Computed values

Compound, Case, Method, Remark, Result
non-crystalline InGaZnO4 formed by cooling at 3 kelvin per picosecond, "O atom (bonded to 1 In, 2 Ga and 1 Zn; 3.17 Å from the defect) at an O vacancy holding one H (charge -1; as H on metal; the missing O was bonded to 2 In and 1 Ga; nearest metals Ga at 1.5 Å, In at 1.8 Å, In at 2.3 Å, Zn at 3.1 Å and Zn at 3.2 Å)", r²SCAN, "such values missed their lab check; a learned potential made the glass; it may ionize in a larger cell; metals trap two of the electrons, and in HSE06 such forms are almost never as stable as charge +1", electric quadrupole coupling constant C_Q of the O-17 nucleus 1.68 MHz; EFG asymmetry parameter η 0.47
amorphous In-Ga oxide (In:Ga = 2:1), "O atom (bonded to 2 In and 2 Ga; 3.12 Å from the defect) at an O vacancy holding one H (charge +1; as H on metal; the missing O was bonded to 2 In and 1 Ga; nearest metals Ga at 1.9 Å, In at 2.0 Å, In at 2.1 Å, Ga at 3.4 Å and In at 3.6 Å)", HSE06 on r2SCAN geometries, such values missed their lab check; a learned potential made the glass, electric quadrupole coupling constant C_Q of the O-17 nucleus 3.15 MHz
amorphous InGaZnO_x (In/Ga/Zn molar ratio 1/2/1), "O atom (bonded to 1 In and 2 Ga; 3.41 Å from the defect) at interstitial H (charge +1; as a hydroxyl; nearest metals Ga at 2.4 Å, In at 2.6 Å, In at 2.7 Å, In at 2.9 Å and In at 3.0 Å)", HSE06 on r2SCAN geometries, "such values missed their lab check; a learned potential made the glass; the sign means little, as η is near 1", electric quadrupole coupling constant C_Q of the O-17 nucleus 3.22 MHz